At the DFT-HSE06 level, Sn incorporated on the Mg sublattice in hexagonal Mg3Zr4 (P6_3/m) (1 in every 12 substituted) shows a substitution energy of -1.2 eV.

According to DFT-PBEsol, V substituting for Mn in Mn2Co5Ni (I4/mmm) (1 in 8) has a density of states within about 0.4 eV of the Fermi level of 1.456 states/eV per atom, a spin polarisation near the Fermi level of 36.62 %, a net spin moment of the cell of 17.71 μB and a largest spin moment on one atom of 2.305 μB.

According to r2SCAN+rVV10, a neutral Ga vacancy (site 1 of 3) in Y4CoGa3 (Pmm2) (32-atom cell) has a density of states within about 0.4 eV of the Fermi level of 0.856 states/eV per atom.

According to TASK, an isolated sheet of rhombohedral ZrSe2 (R-3m) (3L) (remark: doubtful) has a mean electron effective mass of 0.41 m_e.

According to AM05, Cd incorporated on the Ga sublattice (site 2 of 5) in monoclinic ordered In0.375Ga0.625P (Cm) (1 in every 15 substituted) has a calculated widest gap near the Fermi level of 0.679 eV and a calculated gap between filled and empty levels of 0.000 eV.

According to MS1, orthorhombic Nb4Mo3Ir (Pmmm) has a density of states within about 0.4 eV of the Fermi level of 0.589 states/eV per atom.

At the mBEEF level, the (11-20) surface of Sn4GeTe5 (R-3m) (4.4 Å film) shows an ionization energy of 4.6 eV.

At the SCAN+rVV10 level, a neutral H interstitial in Hf3VC2As2 (P3m1) (32-atom cell) shows a density of states within about 0.4 eV of the Fermi level of 0.381 states/eV per atom.

According to mBEEF, the (010) face of monoclinic Ag2Al (Cm) (film thickness 8.7 Å) (remark: doubtful) has a density of states within about 0.2 eV of the Fermi level of 0.304 states/eV per atom.

According to DFT-r2SCAN, the (110) face of tetragonal VPd2Au2 (I4/mmm) (film thickness 5.9 Å) has a density of states within about 0.2 eV of the Fermi level of 0.841 states/eV per atom.

At the PET-OMat-S (machine-learned potential) level, monoclinic Ta2NbTe4 (Pm) shows a volume of 26 Å³/atom.

According to DFT-HSE06, the (010) face of orthorhombic GaAlAsSb (Pmm2) (film thickness 18.8 Å) has an electron affinity of 3.9 eV.